Calculated properties

[r2SCAN] LaRuGeF (space group P4/nmm, No. 129): net magnetic moment μ = 0.00 μ_B/atom
[r2SCAN] TaW₃B₂ (space group Fmm2, No. 42): net magnetic moment μ = 0.00 μ_B/atom
[PBEsol] CaBe₂N₂ (space group I4/mcm, No. 140): net magnetic moment μ = 0.00 μ_B/atom
[r2SCAN+U] 3R-CuAlO₂: net magnetic moment μ = 0.00 μ_B/atom
[r2SCAN] CuInTiTe₃ (space group P2₁/m, No. 11): net magnetic moment μ = 0.00 μ_B/atom
[r2SCAN] NaMg₂AlS₄ (space group I4̄2m, No. 121): net magnetic moment μ = 0.00 μ_B/atom
[r2SCAN] alpha-PbO2-type SnO₂: net magnetic moment μ = 0.00 μ_B/atom
[r2SCAN] HoZrPt (space group P6̄2m, No. 189) (remark: 4f moments left out): net magnetic moment μ = 0.00 μ_B/atom
[r2SCAN+rVV10] Cd₆OS₅ (space group P4̄m2, No. 115): net magnetic moment μ = 0.00 μ_B/atom
[r2SCAN] Y₂O₂(O₂) (space group P3₁21, No. 152): net magnetic moment μ = 0.00 μ_B/atom
[r2SCAN] Lu₂HfTi₃Ga₃N₃ (space group Cm, No. 8): net magnetic moment μ = 0.00 μ_B/atom
[r2SCAN] LaBN2 (space group R-3c): net magnetic moment μ = 0.00 μ_B/atom